Simulation summary

According to DFT-r2SCAN, VNi₁₂CuZn₂ in I4/mmm has a crystal density of 9.07 g/cm^3, an energy above the lowest-energy combination of other phases of 17 meV/atom, an atomization energy per atom of 4.33 eV/atom and an electronic density of states at the Fermi level N(EF) of 0.62 per eV per atom.
At the DFT-r2SCAN level, Y₂Rh₆Si in Fm3̄m shows a crystal density of 9.26 g/cm^3, an energy above the lowest-energy combination of other phases of 2 meV/atom, an atomization energy per atom of 5.85 eV/atom and an electronic density of states at the Fermi level N(EF) of 0.80 per eV per atom.